Computed values

| Compound | Symmetry | Case | Method | Atomic volume [A^3/atom] |
|---|---|---|---|---|
| CuRhTe4 | P2/m | pressurized to 2 GPa | DFT-PBEsol | 22.8 |
| Au2LuMgZn2 | P-3m1 | - | revTPSS | 17.1 |
| AsBaLi | P-6m2 | - | PET-OMAD-S (machine-learned potential) | 26.3 |
| Sn5SrTe6 | C2/m | - | rev-vdW-DF2 | 34.3 |
| Li2HgTe2 | I4/mmm | - | r2SCAN+D3(BJ) | 29.5 |
| ZrCu2Ni2Ga | Imm2 | - | PET-OMat-S (machine-learned potential) | 13.5 |
| Cd4SSe2Te | R3m | (10-10) biaxial strain, ε = -2% | Stillinger-Weber (force field) | 27.7 |
| chalcopyrite N2SiZn | - | - | DFT-r2SCAN | 10.2 |
| IrSr2 | Fm-3m | - | N12 | 31.1 |
| Br4CdK2 | C2/m | - | DFT-HSE06 | 33.3 |
| P4V | C2/c | (100) biaxial strain, ε = -2.4% | PET-OMat-S (machine-learned potential) | 15.2 |
| Cd3Se4Zn | R3m | pressurized to 4 GPa | Stillinger-Weber (force field) | 24.7 |
| Mo3N | R-3c | - | DFT-HSE06 | 12.9 |
| HfZrBr8 | P2 | - | DFT (LDA) | 27.8 |
| Li2CdSiSe2Te2 | Fmm2 | - | DFT-r2SCAN | 27.1 |
| CHf2N2V2 | Imm2 | - | DFT-r2SCAN | 11.7 |